formula & space group & case & functional & remark & result \\
\hline
cubic ruthenium monoaluminide & Pm3̄m & under (112)[111̄] shear, all other stress components relaxed & RPBE & past the first instability in r2SCAN & Cauchy shear stress τ under 21% shear deformation 17.3 GPa; Cauchy shear stress τ under 24.5% shear deformation 18.1 GPa; Cauchy shear stress τ under 26.1% shear deformation 18.2 GPa; Cauchy shear stress τ under 28% shear deformation 18.1 GPa; Cauchy shear stress τ under 31.5% shear deformation 17.2 GPa \\
ZrB2 & P6/mmm & AlB2-type structure, in shear on (10-11) along [-12-10], other stresses relaxed & r2SCAN & - & Cauchy shear stress τ under 21% shear deformation 42.3 GPa; Cauchy shear stress τ under 24.5% shear deformation 45.2 GPa; Cauchy shear stress τ under 26.9% shear deformation 46.4 GPa; Cauchy shear stress τ under 28% shear deformation 46.9 GPa; Cauchy shear stress τ under 28.9% shear deformation 45.8 GPa; Cauchy shear stress τ under 29.3% shear deformation 44.0 GPa \\